Simulation summary

According to r2SCAN, the scandium nickel germanide Sc6Ni2Ge (Immm) has a mean imaginary part of the interband dielectric function from 800 to 2500 nm of 38.
According to r2SCAN, the silver scandium titanium sulfide Ag3Sc3TiS8 (R-3m) has a volume per atom of 20.2 Å3/atom.